crystal; case; method; remark; quadrupole coupling C_Q of ¹⁷O [MHz]
InGaZnO4 quenched into the amorphous state at 270 K ps⁻¹; "O atom (bonded to 2 In and 2 Ga; 3.30 Å from the defect) at an O vacancy holding two H (charge +2; as one H on metal and a hydroxyl; the missing O was bonded to 1 In, 1 Ga and 2 Zn; nearest metals Ga at 1.8 Å, Zn at 2.1 Å, In at 2.3 Å, Zn at 2.5 Å and Zn at 3.3 Å)"; HSE06 on r2SCAN geometries; "such values missed their lab check; a learned potential made the glass"; 2.68
amorphous multicomponent oxide with In, Ga and Zn cations in a mole ratio of 3:1:2; O atom (bonded to 2 In and 2 Zn at 2.05 to 2.18 Å), defect-free, melt-quenched sample 4; LAK on r2SCAN geometries; "such values missed their lab check; a learned potential made the glass"; -1.49